amorphous In-Ga-O with In:Ga = 2:1, Ga atom (bonded to 5 O at 1.88 to 2.02 Å), defect-free, quenched sample 6 by HSE06 on r2SCAN geometries (remark: such values missed their lab check; a learned potential made the glass) → ⁷¹Ga NMR quadrupolar coupling parameter C_Q 8.7 MHz